{"compound": "Si-Si back-bond oxidation of corner SiH-Si on an H-saturated Si10 cluster mimicking a (111) silicon face, by H₂O₂ and HCl in water", "system": "one-step oxidation mechanism, with 3 additional explicit waters, etchant as a preformed complex at 1 M", "method": "ωB97M-V/SMD//B3LYP-D4", "remark": "this method missed its lab check", "ΔEel(separated reactants → reactant complex) [kJ mol⁻¹]": -21.0, "electronic energy of the transition state relative to the separated reactants (2 Si-O bonds form, Si-Si breaks, O-O breaks and 2 H transfers) [kJ/mol]": 76.2, "electronic energy of the product complex relative to the isolated reactants [kJ mol⁻¹]": -495.2}
{"compound": "splitting of Si(CH₃)(OH)₂–OSiH₃ (a cluster mimicking low-k organosilica) at the Si–O bond by HF₂⁻ under aqueous conditions", "system": "no added explicit waters, c(etchant) = 1 mol dm⁻³, via an associative pathway", "method": "ωB97M-V/SMD//B3LYP-D4", "remark": "this method missed its lab check; with so few waters the separated reactants lie too high, so the etchant seems too reactive", "ΔEel(separated reactants → reactant complex) [kJ mol⁻¹]": -46.9, "electronic energy of transition state 1 (silicon–fluorine bond formation) referenced to the infinitely separated reactants [kJ mol⁻¹]": -9.8, "electronic energy ΔE of the addition intermediate referenced to the free reactants [kJ mol⁻¹]": -22.7, "electronic energy of the second transition state (Si–O bond breaking) with respect to the isolated reactants [kJ mol⁻¹]": -9.4, "electronic energy of the product complex relative to the isolated reactants [kJ mol⁻¹]": -47.3}
{"compound": "the aqueous cleavage of the Si-Ge bond of Si(OH)2-Ge on an edge of a ten-atom cage cut from silicon and capped with H, as on a (100) face, with Si elsewhere (a cluster model of SiGe) by OH⁻", "system": "3 further explicit waters, etchant at 1 mol/L, associative path", "method": "ωB97M-V/SMD//B3LYP-D4", "remark": "this method missed its lab check", "ΔEel(separated reactants → reactant complex) [kJ mol⁻¹]": -93.9, "electronic energy of transition state 1 (silicon–oxygen bond formation) referenced to the infinitely separated reactants [kJ mol⁻¹]": -41.2, "electronic energy of INT1 (adduct) relative to the isolated reactants [kJ mol⁻¹]": -93.8, "electronic energy of the second transition state (Si–Ge bond breaking) with respect to the isolated reactants [kJ mol⁻¹]": -92.1, "relative electronic energy of the second intermediate (bond cleaved, new group at the center, separated reactants set to zero) [kJ mol⁻¹]": -139.5, "electronic energy of the third transition state (hydrogen transfer) with respect to the separated reactants [kJ mol⁻¹]": -88.9}
{"compound": "aqueous-phase reaction of OH⁻ with Ge(GeH₃)(OH)₂-GeH₃ (Ge cluster model) that breaks the Ge-Ge bond", "system": "associative pathway, 2 additional explicit waters, etchant concentration 1 mol/L", "method": "ωB97M-V/SMD//B3LYP-D4", "remark": "this method missed its lab check", "ΔEel(separated reactants → reactant complex) [kJ mol⁻¹]": -54.0, "electronic energy of transition state 1 (germanium–oxygen bond formation) referenced to the infinitely separated reactants [kJ mol⁻¹]": -35.0, "electronic energy of INT1 (adduct) relative to the isolated reactants [kJ mol⁻¹]": -48.7, "second-transition-state electronic energy ΔE measured from the isolated reactants (Ge–Ge bond scission) [kJ mol⁻¹]": -19.9, "relative electronic energy of the second intermediate (bond cleaved, new group at the center, separated reactants set to zero) [kJ mol⁻¹]": -27.4, "electronic energy of the third transition state (hydrogen transfer) with respect to the separated reactants [kJ mol⁻¹]": 15.0}
{"compound": "scission of the Si–O bond in the borosilicate glass model cluster Si(OH)₃-OB(OH)₂ by aqueous H₂PO₄⁻", "system": "associative pathway, 3 additional explicit waters, etchant concentration 1 mol/L", "method": "ωB97M-V/SMD//B3LYP-D4", "remark": "this method missed its lab check", "ΔEel(separated reactants → reactant complex) [kJ mol⁻¹]": -65.4, "electronic energy of transition state 1 (silicon–oxygen bond formation) referenced to the infinitely separated reactants [kJ mol⁻¹]": -39.6, "electronic energy ΔE of the addition intermediate referenced to the free reactants [kJ mol⁻¹]": -44.5, "E_elec(TS2, Si–O breaking and H transfer) − E_elec(separated reactants) [kJ mol⁻¹]": -13.0, "electronic energy of the product complex relative to the isolated reactants [kJ mol⁻¹]": -65.9}
{"compound": "aqueous-phase oxidation of Si(OH)₂F-GeH₃ (a model cluster for SiGe) with H₂O₂ at the Si-Ge bond", "system": "with 3 extra water molecules treated explicitly, 1 mol L⁻¹ etchant, oxidation via a multistep mechanism", "method": "ωB97M-V/SMD//B3LYP-D4", "remark": "this method missed its lab check", "ΔEel(separated reactants → reactant complex) [kJ mol⁻¹]": -43.6, "electronic energy ΔE of transition state 1 (hydrogen transfer and Si–O bond formation) referenced to the free reactants [kJ mol⁻¹]": -9.7, "electronic energy ΔE of the addition intermediate referenced to the free reactants [kJ mol⁻¹]": -12.9, "relative electronic energy of TS2 (Ge-O forming, Si-Ge breaking, O-O breaking, H transfer) vs. separated reactants [kJ mol⁻¹]": 25.1, "electronic energy of the product complex relative to the isolated reactants [kJ mol⁻¹]": -520.8}
{"compound": "aqueous oxidation of the Si-P bond of SiH2(OH)-PH2 (a cluster model of phosphorus-doped silicon) by H2SO5", "system": "+3 explicit H2O, [preassociated etchant] = 1 M, stepwise oxidation", "method": "ωB97M-V/SMD//B3LYP-D4", "remark": "this method missed its lab check", "ΔEel(separated reactants → reactant complex) [kJ mol⁻¹]": -35.8, "electronic energy of the first transition state relative to the separated reactants (P-O forms, O-O breaks and H transfer) [kJ/mol]": 37.8, "electronic energy of the first intermediate relative to the separated reactants (with the bond whole after the oxidant has split) [kJ/mol]": -374.6, "ΔE(TS2, 2 H transfers) relative to separated reactants [kJ mol⁻¹]": -360.7, "electronic energy of the second intermediate relative to the separated reactants (with the bond whole after the oxidant has split) [kJ/mol]": -383.0, "E_rel(TS3) vs. separated reactants, Si-O forming, one H transferred [kJ mol⁻¹]": -363.5}
{"compound": "the aqueous cleavage of the Si-O bond of Si-OH at a corner of the cage Si4O6, whose other corners bear H (a cluster model of SiO2) by acid hydrolysis with H3O⁺", "system": "3 further explicit waters, etchant at 1 mol/L, associative path", "method": "ωB97M-V/SMD//B3LYP-D4", "remark": "this method missed its lab check; probably too high, as the hydronium must stay beside the bond", "ΔEel(separated reactants → reactant complex) [kJ mol⁻¹]": -33.6, "electronic energy of transition state 1 (silicon–oxygen bond formation) referenced to the infinitely separated reactants [kJ mol⁻¹]": -2.4, "electronic energy of INT1 (adduct) relative to the isolated reactants [kJ mol⁻¹]": -9.0, "electronic energy of TS2 (H transfer) relative to the separated reactants [kJ mol⁻¹]": 7.9, "ΔE_elec of INT2 (adduct) vs. separated reactants [kJ mol⁻¹]": 5.1, "electronic energy of the third transition state (hydrogen transfer) with respect to the separated reactants [kJ mol⁻¹]": 12.0}